Simulation summary

When HexSH adsorbed on Ru(0001), with a full layer of H in fcc hollows (undissociated, 0.99 molecules/nm²) is calculated with vdW-DF2 (remark: not checked against measurements), the adsorption energy (negative if bound) is -0.68 eV.
We ran r2SCAN on an O atom (bonded to 3 In and 1 Zn; 3.74 Å from the defect) at an O vacancy holding one H (charge -1; as H on metal; the missing O was bonded to 4 In; nearest metals In at 1.9 Å, In at 2.0 Å, In at 2.3 Å, In at 2.3 Å and Ga at 3.5 Å) in amorphous oxide with a metal composition of In:Ga:Zn = 3:1:2 (remark: not checked against measurements; a learned potential made the glass; metals trap two of the electrons, and in HSE06 such forms are almost never as stable as charge +1; without the cell's charged background, about 0.2 eV higher per unit of positive charge; with the core hole its sign may differ) and found that its initial-state O 1s core-level binding energy shift relative to the O average in the defect-free film is -0.13 eV and its change in the atom's initial-state O 1s binding energy on introducing the defect is -0.15 eV.
We ran r²SCAN on r²SCAN+rVV10 geometries on a Cl atom (in Cl3Ti; bonded to Ti; accepting an H bond from N; Cl-Ti 2.31 Å; one of 2 alike) of the adsorbed product of the step N-H* + TiCl4 → N-TiCl3* + HCl on (111) face of TiN with NH filling all positions of the missing next nitrogen layer (θ = 1.08 nm⁻²) (remark: an idealized termination; the product may have lower forms) and found that its atoms-in-molecules (AIM) charge on Cl in the ground state is -0.61 e, its q_Bader(Cl) with the core hole (hole charge included) is 0.02 e and its core-hole-induced increase in the adsorbate's Bader electron count (overestimates CT) is 0.58.
We ran LAK on r²SCAN geometries on Cl-doped In2O3 (Ia-3, 9.5×10²⁰ cm⁻³, 2.08% of O sites substituted) (periodic dopants in the neutral charge state, lattice vectors of the r2SCAN-relaxed undoped host, spin-orbit effects omitted) (remark: not checked against measurements) and found that its penetration of the Fermi level into the conduction band of the impurity-free host with as many electrons in a uniform positive background is 1.174 eV.
When the reaction AlH3Br* + TiBr3* → TiHBr3* + AlH2Br* on the Al-terminated Al3Ti(110) surface is calculated with harmonic transition-state theory on r²SCAN+rVV10//rev-vdW-DF2 (remark: the same calculation in rev-vdW-DF2 missed its lab check on barriers; may include the slab's own magnetism; the program warned about an electronic state; no saddle was found on the path), the log10 of the forward rate constant in site⁻¹ s⁻¹ at 200 °C and unit coverages is 9.1, the log10 of the forward rate constant in site⁻¹ s⁻¹ at 300 °C and unit coverages is 9.8 and the log10 of the forward rate constant in site⁻¹ s⁻¹ at 400 °C and unit coverages is 10.3.
We ran a collision-limit estimate on ωB97M(2)//PBE0-D3(BJ) on the gas-phase reaction SnMe(OH)3 → SnMe(OH)2 + OH (remark: not checked against measurements) and found that its upper-limit estimate of log10(k∞ / s⁻¹) at T = 200 °C is -24.8, its upper-limit estimate of log10(k∞ / s⁻¹) at T = 300 °C is -17.3 and its upper-limit estimate of log10(k∞ / s⁻¹) at T = 400 °C is -12.0.
We ran r²SCAN+rVV10//rev-vdW-DF2 on the surface reaction CH3F(a) → CH3(a) + F(a) on the N termination of ε-TaN(10-11) (remark: not checked against measurements) and found that its energy change of the surface reaction, each species adsorbed on its own is -3.15 eV.
We ran ωB97M-V/SMD//B3LYP-D4 on TS2 for cleavage of the Ga–N bond of the GaN model cluster Ga(OH)2(H2O)-NHGa(OH)2(H2O) by HCl in water (3 further explicit waters, etchant at 1 mol/L, its parts already together, a path on which the metal first binds the new group; at this point: Ga-N breaks) and found that its Wiberg bond order between the central Ga and the leaving N is 0.12, its IAO charge on the central Ga atom is 1.19 e and its IAO charge on the leaving N is -0.98 e.
We ran transition-state theory on r²SCAN+rVV10 (no better than guessing on published processes) on the initial uptake of pentakis(dimethylamido)tantalum after the inhibitor bis(dimethylamino)dimethylsilane (100 Pa; a full layer wherever it stays) on uncovered Cu(111) compared with a SiOCH surrogate, methylated amorphous SiO2 carrying 2.8 Si-bound CH3 and 1.4 OH per nm² (precursor partial pressure 10 Pa) (remark: this method missed its lab check on sticking probabilities; first steps on ideal surfaces, not a film's selectivity; one patch of a glass that a learned potential made; the slab may have a lower form; this approach missed its lab check on selectivity; uptake on Cu(111) may be too high; uptake on SiOCH is rough) and found that its log10 of the Cu(111)/SiOCH uptake rate ratio at 150 °C is 10.3, its log10 of the Cu(111)/SiOCH uptake rate ratio at 250 °C is 9.5 and its log10 of the Cu(111)/SiOCH uptake rate ratio at 350 °C is 8.7.
When the removal of one surface atom as AlF3(g) on (0001)-oriented AlN with NH2 (θ = 0.75) and NH3 (θ = 0.25) preadsorbed on separate top Al atoms, plus HF adsorbed at an areal density of 4.0 × 10¹⁴ cm⁻² (1.00 nm² supercell) is calculated with HSE06//r²SCAN+rVV10 (remark: not checked against measurements; an upper bound; the polar slab has an unscreened field), the energy required for removal at the least strongly held site found, any ligands being taken from the surface is 7.68 eV.
We ran r²SCAN+rVV10 on SrTiO3 with the perovskite structure (biaxially strained (001) film, ε = -2%, space group I4cm, pseudo-cubic frame with a ≤ b) (remark: not checked against measurements; omits the quantum motion that keeps real SrTiO3 non-polar) and found that its mean Ti polar displacement ⟨ua⟩ is 0.000 Å, its average b-axis polar displacement of titanium atoms is 0.000 Å and its mean polar off-centring of titanium along the c axis is 0.109 Å.
When SiH4 adsorbed on bare amorphous InGaZnO4 (coverage 0.86 per nm², intact) is calculated with rev-vdW-DF2//r²SCAN+rVV10 (remark: not checked against measurements; one small patch, and a learned potential made the glass; at best metastable, as a reacted form is lower in r2SCAN+rVV10), the adsorption energy (negative if bound) is -0.49 eV.